{"formula": "AgAsSeS", "sg": "R3m", "xc": "r²SCAN", "formation energy per atom [eV/atom]": -0.08}